Crystal, Case, Theory, Remark, Average bond length for the stretching mode [angstrom]
"SiO2(101) (α-cristobalite, 4.9 single silanols/nm²)", "band of the antisymmetric C-H stretch of CH3 bonded to N (the higher in wavenumber of 2 such; 5 modes per cell) at the reacting site after the step Hf-O-H* + Hf(NMe2)4 → Hf-O-Hf(NMe2)3* + HNMe2 (earlier: HfCl4 binds at O-H and loses Cl as HCl, then H2O replaces the grafted group's Cl with OH, releasing HCl (three times)), computational cell 1.6 nm² in area", rev-vdW-DF2, the product may have lower forms, 1.103